First-principles data

Nb2Se3(10-1) (P21/m)/Rh2O3(001) (Pbcn) was studied in r2SCAN+rVV10 with HSE06 band edges (remark: this method failed a lab check: a barrier's change between two metals on one substrate), where its n-type Schottky barrier height equals 0.91 eV and its p-type Schottky barrier height equals 1.65 eV.